First-principles data

With HSE06 on r2SCAN geometries, we obtain for the intrinsic stacking fault on (111) in GaSb (F-43m) (under 3% tensile strain along the plane's normal, counting the work against that constant stress, repeated every 51 Å) (remark: not checked against measurements; a shift away from the gap comes only from the repetition) a computed decrease in band gap of 0.009 eV, a valence band maximum relative to that of the perfect crystal of 0.018 eV and a conduction band minimum relative to that of the pristine bulk of 0.009 eV.
Calculations on the intrinsic-type stacking fault on the (111) plane of boron nitride (F-43m) (under 2% tensile biaxial strain in the plane, repeated every 48 Å) with HSE06 on r2SCAN geometries (remark: not checked against measurements; a shift away from the gap comes only from the repetition) yield a computed decrease in band gap of -0.038 eV, a valence band maximum relative to that of the perfect crystal of -0.006 eV and a conduction band minimum relative to that of the pristine bulk of 0.033 eV.
With r²SCAN, we obtain for the IDB* inversion domain boundary on (10-10) in zinc(II) oxide (P6_3mc) (under 3% tensile strain along the plane's normal, counting the work against that constant stress, repeated every 32 Å) (remark: not checked against measurements; a shift away from the gap comes only from the repetition) a computed decrease in band gap of 0.010 eV, a valence band maximum relative to that of the perfect crystal of 0.020 eV and a conduction band minimum relative to that of the pristine bulk of 0.010 eV.
With TASK on r2SCAN geometries, we obtain for the I2 stacking fault on (0001) in beryllia (P6_3mc) (under 2% tensile biaxial strain in the plane, repeated every 48 Å) (remark: not checked against measurements) a computed decrease in band gap of 0.112 eV, a valence band maximum relative to that of the perfect crystal of 0.038 eV and a conduction band minimum relative to that of the pristine bulk of -0.073 eV.
With TASK on r2SCAN geometries, we obtain for the I3 (T2) stacking fault on (0001) in Ge (P63/mmc) (repeated every 53 Å) (remark: not checked against measurements; a shift away from the gap comes only from the repetition) a computed decrease in band gap of -0.027 eV, a valence band maximum relative to that of the perfect crystal of -0.019 eV and a conduction band minimum relative to that of the pristine bulk of 0.009 eV.
Calculations on the intrinsic-type stacking fault on the (111) plane of gallium(III) phosphide (F-43m) (under 3% compressive strain along the plane's normal, counting the work against that constant stress, repeated every 52 Å) with HSE06 on r2SCAN geometries (remark: not checked against measurements; a shift away from the gap comes only from the repetition) yield a computed decrease in band gap of 0.002 eV, a valence band maximum relative to that of the perfect crystal of -0.010 eV and a conduction band minimum relative to that of the pristine bulk of -0.012 eV.
With r²SCAN, we obtain for the twin lamella with a thickness of 3d (d = interplanar spacing) on (111) in indium(III) arsenide (F-43m) (both faces together, repeated every 53 Å) (remark: not checked against measurements; a shift away from the gap comes only from the repetition) a computed decrease in band gap of -0.004 eV, a valence band maximum relative to that of the perfect crystal of 0.007 eV and a conduction band minimum relative to that of the pristine bulk of 0.012 eV.
With r²SCAN, we obtain for the I2 stacking fault on (0001) in cadmium(II) sulfide (P6_3mc) (under 3% compressive strain along the plane's normal, counting the work against that constant stress, repeated every 53 Å) (remark: not checked against measurements) a computed decrease in band gap of 0.035 eV, a valence band maximum relative to that of the perfect crystal of 0.012 eV and a conduction band minimum relative to that of the pristine bulk of -0.023 eV.
With TASK on r2SCAN geometries, we obtain for the hexagonal stacking band of 4 layers on (111) in aluminium arsenide (F-43m) (both faces together, repeated every 53 Å) (remark: not checked against measurements; a shift away from the gap comes only from the repetition) a computed decrease in band gap of 0.011 eV, a valence band maximum relative to that of the perfect crystal of 0.051 eV and a conduction band minimum relative to that of the pristine bulk of 0.040 eV.
Calculations on the Holt IDB on the (10-10) plane of gallium(III) arsenide (P6_3mc) (repeated every 31 Å) with TASK on r2SCAN geometries (remark: not checked against measurements) yield a computed decrease in band gap of 0.369 eV, a valence band maximum relative to that of the perfect crystal of 0.221 eV and a conduction band minimum relative to that of the pristine bulk of -0.148 eV.
With r²SCAN, we obtain for the twin lamella with a thickness of 3d (d = interplanar spacing) on (111) in beryllium selenide (F-43m) (both faces together, repeated every 54 Å) (remark: not checked against measurements; a shift away from the gap comes only from the repetition) a computed decrease in band gap of -0.028 eV, a valence band maximum relative to that of the perfect crystal of 0.013 eV and a conduction band minimum relative to that of the pristine bulk of 0.042 eV.
With HSE06 on r2SCAN geometries, we obtain for the (0001) 1SSF(3,1) in carborundum (P6_3mc) (4H polytype, Zhdanov numbers counted towards the Si face, under 2% compressive biaxial strain in the plane, repeated every 51 Å) (remark: not checked against measurements; a shift away from the gap comes only from the repetition) a computed decrease in band gap of 0.154 eV, a valence band maximum relative to that of the perfect crystal of -0.003 eV and a conduction band minimum relative to that of the pristine bulk of -0.157 eV.